{"formula": "RhO adsorbed on Rh(211)", "xc": "rev-vdW-DF2", "shortest Rh_ads–Rh_surf distance [Å]": 2.55, "d_min(O–Rh), adsorbate O to surface Rh [Å]": 2.00, "Rh–O bond distance in the adsorbate [Å]": 2.00}